Calculations on the (311) face of Y7Ni22 [No. 225] with DFT-r2SCAN yield a surface energy of 2.0 J/m². Calculations on Bi4AuTe3 [No. 166] with r2SCAN+D4, for its lowest face yield a surface energy of 0.24 J/m² and a work function of 4.13 eV. With r2SCAN+rVV10, we obtain for cotunnite-type calcium fluoride a mean surface energy of the equilibrium shape of 0.89 J/m², a share of the equilibrium shape on its main form of face of 25 %, a flatness of the equilibrium shape of 1.01, an elongation of the equilibrium shape of 1.14, a sphericity of the equilibrium shape of 0.95 and a formation energy of a 5 nm particle of -4.181 eV per atom. Experiment gives CaF2 (fluorite, Fm-3m) a surface energy of 0.45 J/m² (controlled cleavage). With DFT-r2SCAN, we obtain for half-Heusler TaIrSn a net magnetic moment of 0.0 μB per atom. With r2SCANh, we obtain for Zn8Ge6IrNbO24 [No. 2] a formation energy of -1.7 eV per atom. With DFT-r2SCAN, we obtain for the (100) face of Ca4La4IrPd31Al8 [No. 47] a surface energy of 1.3 J/m². With DFT-r2SCAN, we obtain for Sc2Nb2AlC2Cl [No. 194] (face: (0 0 1)) a mean surface energy of the equilibrium shape of 0.86 J/m², a share of the equilibrium shape on its main form of face of 67 %, a flatness of the equilibrium shape of 3.75, an elongation of the equilibrium shape of 1, a sphericity of the equilibrium shape of 0.68 and a formation energy of a 5 nm particle of -0.835 eV per atom. With r2SCAN+U+rVV10, we obtain for the (01-18) face of Na3Cu(NO3)4 [No. 148] a surface energy of 0.3 J/m². Calculations on Zr8C7As2 [P-3m1] with DFT-r2SCAN yield a net magnetic moment of 0.0 μB per atom. Calculations on PdAuRe2N4 [Pm] with DFT-r2SCAN yield a volume of 12 Å³ per atom. With r2SCAN+rVV10, we obtain for BIG (bismuth iron garnet) a shear modulus of 61 GPa and a Young's modulus of 162 GPa. Calculations on Ag4AuRu3(SO4)8 [P-1] with DFT-HSE06 yield a formation energy of -1.1 eV per atom. Calculations on Ni2TlPb2Bi4 [No. 31] with DFT-r2SCAN yield a density of 9.91 g/cm³, an energy above competing phases of 37 meV/atom, a cohesive energy of 2.90 eV/atom and a states at Fermi level of 0.52 per eV per atom. With a learned potential, on a structure that the potential relaxed and DFT didn't, we obtain for BaCu2O4 [P4/mnc] a volume by a learned potential, on a structure that it relaxed and DFT didn't of 15.53 Å³ per atom, a formation energy by a learned potential, on a structure that it relaxed and DFT didn't of -1.368 eV per atom and an energy above rivals by a learned potential, on a structure that it relaxed and DFT didn't of 61 meV per atom. With DFT-r2SCAN, we obtain for Y3Pd15Bi2 [P4/mmm] a formation energy of -0.6 eV per atom. With DFT-PBEsol, we obtain for Li2PtAl2 [No. 166] a net magnetic moment of 0.0 μB per atom. With DFT-r2SCAN, we obtain for WAs6O12 [No. 148] a formation energy of -1.4 eV per atom. Calculations on AgBi2TaTe2O10 [P-1] with DD-r2SCANH with spin-orbit coupling yield an excess of the least direct gap over the band gap by DD-r2SCANH of 0.21 eV. Calculations on Ti2Nb2S5 [No. 194] with r2SCAN+rVV10 yield a calculated band gap of 0.0 eV. With DFT-r2SCAN, we obtain for Mg2Cu7Ag3 [No. 166] a formation energy of 0.0 eV per atom. With r2SCAN+rVV10, we obtain for GdBi30CrSe40S8 [No. 1] a volume of 30 Å³ per atom. With DFT-HSE06, we obtain for LiGe3P3 [I4/m] a calculated least direct gap of 2.07 eV. Calculations on CaCuF4 [No. 140] with r2SCAN+rVV10 yield a bulk modulus of 92 GPa. With DFT-r2SCAN, we obtain for MnPtB [No. 63] a net magnetic moment of 0.0 μB per atom.